crystal & system & theory & remark & ⁶⁷Zn quadrupolar coupling constant C_Q [MHz] \\
\hline
InGaZnO$_{4}$ in a low-density amorphous state at 4.75 g/cm³ & Zn atom (bonded to 4 O at 1.89 to 2.07 Å), defect-free, melt-quenched sample 4 & HSE06 on r²SCAN geometries & such values missed their lab check; a learned potential made the glass & -21.5 \\